Simulation summary

1. A-lanthanum sesquioxide, interstitial Mg: r2SCAN meta-GGA (remark: this charge state isn't settled) closest magnesium–oxygen distance, charge state +2 2.21 angstrom, closest magnesium–oxygen distance, charge state 0 1.97 angstrom
2. gaseous Se(NiPr2)2: PBE0-D3(BJ) r_min(Se–N), centre to ligand 1.808 angstrom, r_max(Se–N), central atom to ligand 1.834 angstrom, central Se atomic charge from intrinsic atomic orbitals 0.43 e, atoms-in-molecules (AIM) charge of the central Se atom 0.76 e
3. m-hafnium(IV) oxide, interstitial C, charge +1, spin 1/2, about C1 symmetry, nucleus: O with 1 C at 1.42 Å and 3 Hf at 2.17 to 2.38 Å, 1.42 Å from the atom with the most spin: r2SCAN on HSE06 geometries ¹⁷O C_Q -6.99 MHz, spin-up minus spin-down electron count in the atom's Voronoi cell 0.090 electrons
4. a 4-atom Zn cluster on bare α-Al2O3(0001), lowest form found, unreacted with the surface: rev-vdW-DF2 (remark: the same calculation in r2SCAN+rVV10 missed its lab check) binding energy per atom relative to isolated adatoms (positive = bound) 0.19 eV, energy required to detach a single atom from the cluster onto the bare surface as an isolated adatom 0.43 eV, ΔE per atom relative to bulk metal 0.61 eV, per-atom atomisation energy of the adsorbed cluster into gas-phase atoms, leaving the clean slab 0.50 eV, E_frag (2 + 2 atoms, fragments adsorbed) 0.58 eV
5. amorphous indium gallium zinc oxide with an atomic ratio of In:Ga:Zn = 5:1:6, In atom (neighbours O at 2.10, 2.13, 2.15 and 2.17 Å; nearest metal Zn at 3.01 Å; 2.05 Å from the defect) with the most spin in its sphere at an O vacancy (charge +1; the missing O was bonded to 1 In and 3 Zn; nearest metals Zn at 1.8 Å, In at 2.0 Å, Zn at 2.5 Å, Zn at 2.8 Å and Zn at 3.7 Å): r2SCAN meta-GGA (remark: a learned potential made the glass; it may ionize in a larger cell; this form is never the stable one in HSE06) s-projected atomic spin population (PAW sphere) 0.086 electrons, atomic p spin population (PAW sphere) 0.068 electrons, atomic d spin population ρ_d within the PAW radius 0.012 electrons
6. gaseous BCl2(dmp), name: dichloro(3-dimethylaminopropyl)borane: PBE0-D3(BJ)//ωB97X-D3(BJ) (remark: not checked against measurements) VIE 9.35 eV, adiabatic ionisation potential (AIP) 8.61 eV
7. diamond cubic elemental silicon, C–H defect pair (Cᵢ–Hᵢ), charge 0, C1 symmetry, atom: the defect's C, with 1 H and 3 Si as neighbours: r2SCAN meta-GGA single-atom spring constant k_max along the stiffest direction with all other atoms clamped 35.5 eV/Å², self-force constant along the middle principal axis with the rest of the lattice frozen 25.9 eV/Å², on-site force constant along the softest direction (all other atoms fixed) 19.2 eV/Å²
8. near-interface Si dangling bond with three N back-bonds at Si₃N₄ on both polar faces of GaN, 1.0 Å into the amorphous Si3N4 from interface 2, the N face, (000-1), of GaN against Si3N4, total charge 0, reaction: Si• + H2S → Si-SH + H: r2SCAN+rVV10 (remark: one path at one site in one model; the bonds that change differ from those named; the end was held apart, and is no minimum; the path dips below its end; not checked against measurements) formation energy of the final state from the neutral dangling bond and gas-phase H₂S 0.94 eV
9. B32 LiGa, structure optimized with r2SCAN: PBEsol + Boltzmann transport with a constant mean free path (remark: the same calculation in r2SCAN missed its lab check; may not be converged) normal Hall coefficient at 295 K (low field, negative for n-type conduction) -7.41 ×10⁻¹⁰ m³/C
10. 4H-SiC in P63mc, La on Si's site, 4H polytype, quasi-cubic (k) Si site, charge -1, no free-carrier scattering, 1e20 defects/cm³: HSE06 (partly with r2SCAN force constants) + T-matrix and Boltzmann transport (remark: the same calculation in r2SCAN missed its lab check on dopants that give free carriers; the defect's scattering is probably a little low; from a small supercell, whose images affect the defect strongly) average defect scattering rate of 2 THz phonons from the force-constant difference alone 1.0 ns⁻¹, average defect scattering rate of 3 THz phonons from the force-constant difference alone 7.7 ns⁻¹, average defect scattering rate of 4 THz phonons from the force-constant difference alone 68 ns⁻¹, average defect scattering rate of 6 THz phonons from the force-constant difference alone 260 ns⁻¹, average defect scattering rate of 8 THz phonons from the force-constant difference alone 130 ns⁻¹, average defect scattering rate of 12 THz phonons from the force-constant difference alone 67 ns⁻¹
11. breakdown of SiHCH₃ already adsorbed on ruthenium (0001) into CH₃* and SiH*: RPBE//rev-vdW-DF2 (remark: a bond is so stretched that an adsorbate may be little more than its pieces; the barrier may be far too high, as the path may not begin at the reactant's lowest pose) transition-state energy relative to the adsorbed reactant 1.29 eV
12. α-quartz silicon(IV) oxide, Al–F defect pair (Al_Si–F_O), charge 0, C1 symmetry, atom: the defect's Al, with 3 O and 1 F as neighbours: r2SCAN meta-GGA single-atom spring constant k_max along the stiffest direction with all other atoms clamped 42.5 eV/Å², self-force constant along the middle principal axis with the rest of the lattice frozen 38.5 eV/Å², on-site force constant along the softest direction (all other atoms fixed) 11.8 eV/Å²